DFT results

* gas-phase ion-pair formation e⁻ + In(CH2SiMe3)Cl2 → InCl2⁻ + CH2SiMe3⁺ (rearranged) + e⁻: ωB97M-V//ωB97X-D3(BJ) (remark: not checked against measurements) thermochemical threshold energy at 0 K 5.83 eV
* gas-phase DEA reaction MnCl(CO)₃ + e⁻ → Mn(CO)₃ + Cl⁻: B2GP-PLYP-D3(BJ)//ωB97X-D3(BJ) (remark: not checked against measurements; the double hybrid and the other functionals disagree; spin-contaminated) thermochemical threshold energy at 0 K 1.44 eV
* electron-impact fragmentation of RuClBr₃ gas into the cation RuBr₃⁺ and the atomic anion Cl⁻: CCSD(T)//ωB97X-D3(BJ) (remark: not checked against measurements; some of this molecule's thresholds have a large triples correction; a ground state's spin is unsure) thermochemical threshold energy at 0 K 8.08 eV
* gas-phase dissociative ionization e⁻ + Zr(CH2Ph)Cl3 → ZrCl3 + CH2Ph⁺ + 2 e⁻: r2SCAN-D4//ωB97X-D3(BJ) (remark: not checked against measurements) thermochemical threshold energy at 0 K 9.88 eV
* the gas-phase dissociative ionization e⁻ + NEt3 → CH3CH2N(CH2CH2)CH2CH3 + H⁺ + 2 e⁻, parent molecule: triethylamine: B2GP-PLYP-D3(BJ)//ωB97X-D3(BJ) (remark: this method's mean absolute error is over its lab check's limit) thermochemical threshold energy at 0 K 17.76 eV
* gas-phase ion-pair formation e⁻ + CH2NMe2 → NMe2⁺ + CH2⁻ + e⁻, parent molecule: dimethylaminomethyl radical: CCSD(T)//ωB97X-D3(BJ) (remark: not checked against measurements; a ground state's spin is unsure; the ion is taken intact, though it has a lower isomer) thermochemical threshold energy at 0 K 12.39 eV
* gas-phase dissociative ionization e⁻ + CoCl2(SMe2) → CoCl(SMe2) + Cl⁺ + 2 e⁻: ωB97M-V//ωB97X-D3(BJ) (remark: not checked against measurements) thermochemical threshold energy at 0 K 16.61 eV
* gas-phase dissociative electron attachment e⁻ + Ti(allyl)Cl3 → TiCl3 + allyl⁻: ωB97M-V//ωB97X-D3(BJ) (remark: not checked against measurements) thermochemical threshold energy at 0 K 1.15 eV
* gas-phase dissociative ionization e⁻ + SiMe3(vinyl) → SiMe2(vinyl)⁺ + CH3 + 2 e⁻: r2SCAN-D4//ωB97X-D3(BJ) (remark: not checked against measurements) thermochemical threshold energy at 0 K 9.77 eV
* gas-phase dissociative electron attachment e⁻ + Co(CO)2(NO)(CNMe) → Co(CO)(NO)(CNMe)⁻ + CO, CNMe: methyl isocyanide: ωB97M-V//ωB97X-D3(BJ) (remark: not checked against measurements; the double hybrid and the other functionals disagree; spin-contaminated) thermochemical threshold energy at 0 K 0.17 eV
* gas-phase ion-pair formation e⁻ + SiMe2(OH) → SiMe(OH)⁺ + CH3⁻ + e⁻: ωB97M-V//ωB97X-D3(BJ) (remark: not checked against measurements) thermochemical threshold energy at 0 K 10.22 eV
* gas-phase ion-pair formation e⁻ + Mg(NH2)(OtBu) → Mg(OtBu)⁺ (rearranged) + NH2⁻ + e⁻: ωB97M-V//ωB97X-D3(BJ) (remark: not checked against measurements) thermochemical threshold energy at 0 K 9.94 eV
* gas-phase dissociative electron attachment e⁻ + dmp → CH2NMe2⁻ + C2H4, parent molecule: 3-dimethylaminopropyl radical: PBE0-D3(BJ)//ωB97X-D3(BJ) (remark: not checked against measurements) thermochemical threshold energy at 0 K 1.18 eV
* gas-phase dissociative ionization e⁻ + Zn(OH)(hfac) → Zn(hfac)⁺ + OH + 2 e⁻, hfac: hexafluoroacetylacetonato: ωB97M-V//ωB97X-D3(BJ) (remark: not checked against measurements) thermochemical threshold energy at 0 K 11.92 eV
* electron-impact fragmentation of SnCl₂(NH₃) gas into the cation SnCl(NH₃)⁺ and the atomic anion Cl⁻: CCSD(T)//ωB97X-D3(BJ) (remark: not checked against measurements) thermochemical threshold energy at 0 K 6.79 eV
* gas-phase dissociative ionization e⁻ + ZnMe2(SMe2) → ZnMe(SMe2) + CH3⁺ + 2 e⁻: r2SCAN-D4//ωB97X-D3(BJ) (remark: not checked against measurements) thermochemical threshold energy at 0 K 13.08 eV
* F atom elimination from GeF₂I₂ upon gas-phase electron capture to leave the GeFI₂⁻ anion: PBE0-D3(BJ)//ωB97X-D3(BJ) (remark: not checked against measurements) thermochemical threshold energy at 0 K 1.07 eV
* H atom elimination from CH₄ upon gas-phase electron capture to leave the CH₃⁻ anion: CCSD(T)//ωB97X-D3(BJ) (remark: not checked against measurements) thermochemical threshold energy at 0 K 4.38 eV
* the gas-phase ion-pair formation e⁻ + C2F5COF → CF3CFCFO⁺ + F⁻ + e⁻, parent molecule: pentafluoropropionyl fluoride: PBE0-D3(BJ)//ωB97X-D3(BJ) (remark: not checked against measurements) thermochemical threshold energy at 0 K 11.46 eV
* gas-phase DEA reaction SnCl₃(NC₄H₈) + e⁻ → SnCl₂(NC₄H₈) + Cl⁻, ligand: pyrrolidino: B2GP-PLYP-D3(BJ)//ωB97X-D3(BJ) (remark: not checked against measurements) thermochemical threshold energy at 0 K -0.39 eV
* gas-phase dissociative ionization e⁻ + NEtMe2 → NEtMe + CH3⁺ + 2 e⁻, parent molecule: ethyldimethylamine: r2SCAN-D4//ωB97X-D3(BJ) thermochemical threshold energy at 0 K 13.00 eV
* gas-phase dissociative electron attachment e⁻ + InMe(NMe3) → InMe⁻ + NMe3: B2GP-PLYP-D3(BJ)//ωB97X-D3(BJ) (remark: not checked against measurements) thermochemical threshold energy at 0 K 0.42 eV
* reaction MoCl₂Br(g) + e⁻ → MoCl₂⁺(g) + Br(g) + 2e⁻: ωB97M-V//ωB97X-D3(BJ) (remark: not checked against measurements) thermochemical threshold energy at 0 K 11.92 eV
* electron-impact fragmentation of SiHFCl₂ gas into the cation SiFCl₂⁺ and the atomic anion H⁻: r2SCAN-D4//ωB97X-D3(BJ) (remark: not checked against measurements) thermochemical threshold energy at 0 K 11.39 eV
* the gas-phase ion-pair formation e⁻ + YCl3(PH3) → YCl3⁻ + PH3⁺ + e⁻: B2GP-PLYP-D3(BJ)//ωB97X-D3(BJ) (remark: not checked against measurements) thermochemical threshold energy at 0 K 9.13 eV
* the gas-phase dissociative ionization e⁻ + SF4Br → SF3Br⁺ + F + 2 e⁻: PBE0-D3(BJ)//ωB97X-D3(BJ) (remark: not checked against measurements; a species has a lower, rearranged form; the neutral has a lower form) thermochemical threshold energy at 0 K 11.34 eV
* the gas-phase dissociative ionization e⁻ + CH2Ph → Ph + CH2⁺ + 2 e⁻, parent molecule: benzyl radical: PBE0-D3(BJ)//ωB97X-D3(BJ) (remark: not checked against measurements) thermochemical threshold energy at 0 K 15.74 eV
* gas-phase dissociative ionization e⁻ + ZrCl3(NHMe) → ZrCl3⁺ + NHMe + 2 e⁻: B2GP-PLYP-D3(BJ)//ωB97X-D3(BJ) (remark: not checked against measurements) thermochemical threshold energy at 0 K 11.95 eV
* the gas-phase ion-pair formation e⁻ + RhI(CO)3 → Rh(CO)3⁺ + I⁻ + e⁻: CCSD(T)//ωB97X-D3(BJ) (remark: not checked against measurements) thermochemical threshold energy at 0 K 7.22 eV
* gas-phase AgCl⁺ production via e⁻ + AgCl(NH₃) → AgCl⁺ + NH₃ + 2e⁻: ωB97M-V//ωB97X-D3(BJ) (remark: not checked against measurements) thermochemical threshold energy at 0 K 11.05 eV
* gas-phase dissociative ionization e⁻ + Ru(allyl)I(CO)3 → RuI(CO)3 + allyl⁺ + 2 e⁻: B2GP-PLYP-D3(BJ)//ωB97X-D3(BJ) (remark: not checked against measurements) thermochemical threshold energy at 0 K 10.85 eV
* gas-phase EI fragmentation pathway SiF₂Cl + e⁻ → SiF₂ + Cl⁺ + 2e⁻: ωB97M-V//ωB97X-D3(BJ) (remark: not checked against measurements) thermochemical threshold energy at 0 K 15.45 eV